Crystal	Symmetry	Functional	Im ε_inter at ħω = 3 eV	Im ε_inter at ħω = 5 eV
intermetallic Pd4AuIn	C2/m	r2SCAN	10	5.2
intermetallic TbPt4In	F-43m	r2SCAN	14	7.3